## KMo2O2F9 (space group No. 13)
r2SCAN with spin–orbit coupling results
valence-band spin splitting: 0.00 meV
spin-splitting parameter α of the valence band: 0.00 eV Å
magnitude of the conduction-band spin splitting: 0.00 meV
spin-splitting strength α in the conduction band: 0.00 eV Å

## CaMgNi2Ge2 (space group No. 164)
r²SCAN results
modulus of the magnesium nuclear quadrupole coupling e²Qq/h: 7.00 MHz
position of the highest-frequency peak in the magnesium NQR spectrum: 2.10 MHz
electric field gradient Vzz at Ni: 2.04 ×10²¹ V/m²
(Vxx − Vyy)/Vzz at the Ni site: 0.00
modulus of the nickel nuclear quadrupole coupling e²Qq/h: 8.00 MHz
position of the highest-frequency peak in the nickel NQR spectrum: 4.00 MHz

## Sr2CrTaO6 (space group No. 225)
r2SCAN+U results
modulus of the chromium nuclear quadrupole coupling e²Qq/h: 0.178 MHz
position of the highest-frequency peak in the chromium NQR spectrum: 0.089 MHz
electric field gradient Vzz at Ta: -0.09 ×10²¹ V/m²
(Vxx − Vyy)/Vzz at the Ta site: 0.00
modulus of the tantalum nuclear quadrupole coupling e²Qq/h: 6.91 MHz
position of the highest-frequency peak in the tantalum NQR spectrum: 1.48 MHz

## Sr2Pd4CuGa3 (space group No. 115)
r²SCAN results
modulus of the copper nuclear quadrupole coupling e²Qq/h: 7.76 MHz
position of the highest-frequency peak in the copper NQR spectrum: 3.88 MHz

## Sc5IrZn4 (space group No. 123)
r²SCAN results
Sc 3d orbital occupancy per atom: 2.1
scandium 3d band centre (filled states only, Fermi level at zero): -1.88 eV
Ir 5d orbital occupancy per atom: 8.2
iridium 5d band centre (filled states only, Fermi level at zero): -3.15 eV
Zn 3d orbital occupancy per atom: 9.9
zinc 3d band centre (filled states only, Fermi level at zero): -7.25 eV

## GdScO3 (space group No. 148)
r²SCAN results
spacing between the uppermost valence band and the next one of like spin: 0.06 eV

## Ti2Bi (space group No. 139)
r²SCAN results
N_3d(EF) of Ti in states/(eV·Ti atom): 0.81
N_6s(EF) of Bi in states/(eV·Bi atom): 0.018
N_6p(EF) of Bi in states/(eV·Bi atom): 0.042

## CuMgP2O7 (space group No. 2)
r2SCAN shifted to the HSE06 gap results
refractive index at 589 nm at 32° to the c axis: 1.61
n (λ = 589 nm, E at 47° to a): 1.73
589 nm refractive index along an indicatrix axis inclined at 17° to b: 1.74